Computed values

compound, system, functional, remark, result
Ge(001)-(2×1) with all other surface sites capped by H, "reaction Si2H6(g) → SiH3* + SiH3* (dissociative adsorption; SiH3 goes to the Ge atom and SiH3 to the B atom) at the two atoms of one dimer (bare Ge and bare B), 2.56 nm² surface cell", r2SCAN+rVV10, its electronic state is in doubt, "ZPE correction to the reaction energy, separated reactants → product 0.03 eV"
hydroxylated m-HfO2(-111) with 2.3 terminal and 2.3 bridging OH groups per nm², "reaction O-Hf(C5H5)(NMe2)2* + O → O-HfO(C5H5)(NMe2)* + NMe2 (ligand's substitution by a radical; following O-H* + HfCp(NMe2)3 → O-Hf(C5H5)(NMe2)2* + HNMe2; the grafted Hf is bonded to two O of the surface), 1.31 nm² surface cell", r2SCAN+rVV10, other bonds change too, change in zero-point energy from the separated reactants to the separated products -0.09 eV
bare α-Al2O3 surface with (0001) orientation, "reaction BCl3 → BCl2* + Cl* (dissociative adsorption), 1.37 nm² surface cell", r2SCAN+rVV10, the product has a lower form, "ZPE correction to the reaction energy, separated reactants → product 0.02 eV"
otherwise adsorbate-free Si(001)(2×1) whose topmost atomic layer is Ge, "reaction CH2* → CH* + H* (decomposition of an adsorbed fragment; the group's H moves to a surface Ge atom that is three or more bonds from its site) bridging neighbouring atoms of two dimers in one row (Ge and Ge), 2.36 nm² supercell", r2SCAN+rVV10, "a state with two lone dangling bonds may have a lower, spin-polarized form; the surface rearranged as it relaxed", zero-point correction to the reaction energy -0.14 eV
clean monoclinic ZrO2(001) surface, "etch step SF4(g) → 2 F (each on 2 Zr) + SF2 (on 1 O), with the surface's Zr-O parted (SF4 breaking its S-F bond), 1.07 nm² surface cell", r2SCAN+rVV10, "the surface is metastable, as it has a lower form", ZPE correction to the reaction energy (separated reactants → product) 0.04 eV
"diamond(111), with one H on each top C atom", "etch step (*C)3CH + I(g) → (*C)3C• + HI(g) (I• taking H), 0.88 nm² cell", r2SCAN+rVV10, without the halogen atom's spin-orbit coupling, "ΔE_ZPE for the reaction, from isolated reactants to isolated products -0.20 eV"
hydrogenated amorphous SiCN with 21 atomic percent hydrogen (simulated as Si46N32C26H28), "reaction Si-H + H2 → Si-H + H2 of one molecule with one Si-H bond, reaction at Si having 1 Si–H, 2 Si–N and 1 Si–C bonds, cleaving a representative 1.49 Å bond to H that is coordinated to 1 Si", r2SCAN+rVV10, "the glass is a bond-switching model; this glass's gap and easiest reactions may be those of defects; an exchange, so it measures only a rearrangement of the glass", "zero-point energy correction to the energy of reaction (from the gas-phase molecule and the empty glass, with the by-product released as free gas) 0.00 eV"
OH-covered a-SiO2 with 4.1 OH nm⁻², "reaction O-H* + O-Cu(hfac)* → (O)2Cu* + Hhfac (later ligand exchange; following O-H* + Cu(hfac)2 → O-Cu(hfac)* + Hhfac; the grafted Cu is bonded to one O and one OH of the surface), 1.45 nm² surface cell", r2SCAN+rVV10, may be largely strain; one patch of a glass that a learned potential made, "ΔE_ZPE of the reaction, with the products at infinite separation 0.00 eV"
amorphous ZnSnO3, "reaction Zn-O + HCl → Zn-Cl + H-O of one molecule with one Zn-O bond, at one 1.93 Å bond picked as typical, with the attacked Zn bonded to 4 O, and the leaving O to 3 Zn and 1 Sn at angles of 110°, 119° and 126° to the bond", r2SCAN+rVV10, a learned potential made the glass; other bonds change too; the molecule falls apart with no barrier; the attacked bond doesn't fully break; the energy may include a settling of the glass, ZPE correction to the reaction energy (from the gas-phase molecule and pristine glass) 0.18 eV
six-coordinate site of α-AlF3(01-12), "ligand transfer F* + SiCl(CH3)3 → Cl* + SiF(CH3)3, which hands Cl to a top Al atom (originally bonded to 6 F), 1.92 nm² surface cell", r2SCAN+rVV10, the product has a lower form, "ΔE_ZPE for the reaction, from isolated reactants to isolated products 0.01 eV"
"Si(110), with one F on each top Si atom", "etch step H(g) → H (on the site's own Si), with none of the surface's bonds parted (the first reaction of H• near the Si-Si chain bond of (*Si)(*SiF)2SiF), 1.25 nm² cell", r2SCAN+rVV10, -, zero-point energy correction to the reaction energy relative to the separated reactants 0.15 eV